Computed values

Compound & Symmetry & Case & Theory & Lowest optical phonon frequency at Γ (imaginary shown as negative) [cm-1] \\
\hline
BaSi2 & P6/mmm & +1% uniaxial strain parallel to [11-20] & PBEsol & -75.84 \\
Ga5Al2P3Sb4 & R3m & 3 GPa & PBEsol & 27.89 \\
ordered Ti3Te0.5Se1.5 & Amm2 & - & rVV10 & 73.13 \\
Ta8AlGaGe2 & P422 & - & PET-OMAD-S (machine-learned potential) & 87.43 \\